scalar-relativistic PBE0 gives a two-atom system of uncharged Mo and La in free space (zero of energy at infinitely separated atoms, lowest electronic state obtained) (remark: not checked against measurements) a pair interaction energy at an interatomic distance of 0.35 Å of 8839.6 eV, a pair interaction energy at an interatomic distance of 0.4 Å of 6088.0 eV, a pair interaction energy at an interatomic distance of 0.45 Å of 4380.7 eV, a pair interaction energy at an interatomic distance of 0.5 Å of 3240.6 eV, a pair interaction energy at an interatomic distance of 0.6 Å of 1836.3 eV and a pair interaction energy at an interatomic distance of 0.7 Å of 1058.6 eV.
r2SCAN-D4//ωB97X-D3(BJ) gives the gas-phase reaction Ru(C2H5)Cp(CO)2 + SiH(OSiH3)3 → RuHCp(CO)2 + Si(OSiH3)3(CH2CH3) (second reactant: a molecular model of a hydride; surface modeled: silica) (remark: not checked against measurements) a ΔH_rxn at 298 K of -79.1 kJ mol⁻¹.
r2SCAN with semicore states gives a Zn atom (bonded to 4 O at 1.95 to 2.04 Å) in amorphous InZnO_x (In/Zn = 1/1) (quenched sample no. 4, free of defects) (remark: such values missed their lab check; a learned potential made the glass) a ⁶⁷Zn quadrupolar coupling constant C_Q of 29.0 MHz.
rev-vdW-DF2//r2SCAN+rVV10 predicts that the reaction 2 N (adatoms) → N2(g) (desorption of a group V dimer) at two adatoms in neighbouring hollows (bare N and bare N) on clean AlN(0001) with N adatoms (not counting the cost of moving one adatom there from the 2×2 pattern, 1.00 nm² cell) (remark: not checked against measurements; its electronic state is in doubt; the products lie above the transition state; the saddle covers only part of the step) has an energy barrier of 3.04 eV.
ωB97M-V without VV10//ωB97X-D3(BJ) predicts that gaseous TeBr3 (name: tellurium tribromide) has a net dipole moment of 1.09 D.
ωB97M-V//ωB97X-D3(BJ) gives gaseous BMe(O2CH) (name: (formato)(methyl)boron) (remark: not checked against measurements) an IP_ad of 7.05 eV.
r2SCAN predicts that SiGe (F-43m) with In replacing 3.7% of the Si atoms (8.7×10²⁰ cm⁻³) (atomically ordered alloy, neutral dopants on a regular lattice, r2SCAN cell of the dopant-free crystal, SOC off) (remark: not checked against measurements) has a penetration of the Fermi level into the valence band of the impurity-free host with as many holes in a uniform negative background of 0.328 eV.
RPBE-D3//r2SCAN+rVV10 gives AlEt3 adsorbed on Si0.5Ge0.5(100)-(2×1), with one H on each dimer atom (coverage 0.82 per nm², reacted: split into AlC4H10 (on Ge) and C2H5 (on Si), 1 Al-C bond opened) (remark: not checked against measurements; one random arrangement of the alloy; counts from the monomer, though the vapour can be largely dimers; other products may be lower) a reactive adsorption energy from the gas (negative if exothermic) of -0.90 eV.